DFT results

Formula  Space group  Functional  Remark  Formation enthalpy [eV/atom]
AlCaSiZn₂  I4̄m2, #119  r2SCAN+SOC  -  -0.30
ScPtCo4  F-43m  r2SCAN-L  doubtful: it includes the strain energy of another functional's geometry  -0.31
Bi₃Sb₂Te  P3̄m1, #164  WC  doubtful: it includes the strain energy of another functional's geometry  -0.02
AsBrClCuLi₄  Imm2, #44  r²SCAN  -  -1.08
BaHgInPd  R3m, #160  PBEsol  -  -0.47
InNi₂Zr  P6₃/mmc, #194  PBEsol  -  -0.43
AlPSi  R3m, #160  PBEsol  -  -0.33
AlNi₃Zn₃  R3̄m, #166  HSE06  -  -0.30
NbMoAgAl5  Pmm2  r²SCAN  -  -0.29
Au4Ag3  I4/mmm  PET-OMat-S (machine-learned potential)  -  -0.05
AgFeSb  P4/nmm, #129  r2SCAN-L  doubtful: it includes the strain energy of another functional's geometry  0.13
RuTa₂  P4/mmm, #123  PBEsol  -  -0.25